First-principles data

- TlPd3O4 (Fm-3m, No. 225): DFT (r2SCAN) mean phonon frequency ⟨ω⟩ for Tl atoms 73 1/cm, mean phonon frequency ⟨ω⟩ for Pd atoms 200 1/cm, mean phonon frequency ⟨ω⟩ for O atoms 505 1/cm
- LiNi2P3O10 (P21/m), at 600 K: r2SCAN+U phonon frequency at which cumulative κ_lat reaches 50% of the total 72 1/cm, phonon frequency at which cumulative κ_lat reaches 90% of the total 209 1/cm
- C4H14N2O10Te2V2 (P-1, No. 2): hybrid DFT (HSE06) electronic part of the relative permittivity (ε_el) 3.33, optical refractive index 1.83, birefringence 0.209, reflectivity below the band gap 0.085, clamped-ion polarisability 34.3 Å³ per formula unit
- La2Al4O9 (Pbam, No. 55), electrons: r2SCAN+SOC thermopower at 900 K for a doping level of 1e+18 cm⁻³ -791 μV K⁻¹, thermopower at 900 K for a doping level of 1e+19 cm⁻³ -592 μV K⁻¹, thermopower at 900 K for a doping level of 1e+20 cm⁻³ -394 μV K⁻¹, thermopower at 900 K for a doping level of 1e+21 cm⁻³ -195 μV K⁻¹
- spinel magnesium scandium selenide, holes: r2SCAN+SOC thermopower at 300 K for a doping level of 1e+18 cm⁻³ 511 μV K⁻¹, thermopower at 300 K for a doping level of 1e+19 cm⁻³ 315 μV K⁻¹, thermopower at 300 K for a doping level of 1e+20 cm⁻³ 138 μV K⁻¹, thermopower at 300 K for a doping level of 1e+21 cm⁻³ 40 μV K⁻¹
- BaSb2O6 (barium antimonate) (P-31m, No. 162): hybrid DFT (HSE06) electronic part of the relative permittivity (ε_el) 3.13, optical refractive index 1.77, birefringence 0.129, reflectivity below the band gap 0.077, clamped-ion polarisability 14.1 Å³ per formula unit
- Ca3RuO6 (P21/c, No. 14), at 300 K: DFT (r2SCAN) phonon frequency below which 50% of the heat is carried for a grain size of 100 nm 77 1/cm, phonon frequency below which 90% of the heat is carried for a grain size of 100 nm 250 1/cm
- YS2 (P21/c): DFT (r2SCAN) electronic part of the relative permittivity (ε_el) 8.62, ionic contribution to the dielectric constant 12.4, optical refractive index 2.94, birefringence 0.514, reflectivity below the band gap 0.242, clamped-ion polarisability 10.4 Å³ per formula unit
- TaNiP2 (Pnma, No. 62): r2SCAN+SOC (remark: The undoped crystal's own electrons and holes change the coefficient by 10 μV/K or more up to 10²¹ per cm³ at 300 K, up to 10²¹ at 600 K and up to 10²¹ at 900 K, and the second set's often at heavier doping and lower temperature too. Those values hang on the overlap, and on giving electrons and holes the same relaxation time. r2SCAN can close a real gap) undoped electrical conductivity over relaxation time at 300 K 160 ×10¹⁸ per Ω m s, undoped electrical conductivity over relaxation time at 600 K 160 ×10¹⁸ per Ω m s, undoped electrical conductivity over relaxation time at 900 K 160 ×10¹⁸ per Ω m s
- RhGeS (P21, No. 4): DFT (r2SCAN) highest infrared-active longitudinal optical mode frequency 398 1/cm
- BiGa2OF7 (Imm2, No. 44): DFT (r2SCAN) (remark: signs depend on the cell's orientation) ionic contribution to the clamped EO tensor element r33 4.84 pm/V, ionic contribution to the clamped EO tensor element r42 1.72 pm/V, ionic contribution to the clamped EO tensor element r13 1.42 pm/V, ionic contribution to the clamped EO tensor element r23 1.32 pm/V, ionic contribution to the clamped EO tensor element r51 0.10 pm/V
- alpha-quartz beryllium fluoride (P3121, No. 152): DFT (r2SCAN) (remark: signs depend on the cell's orientation) second-order nonlinear coefficient d11 0.06 pm/V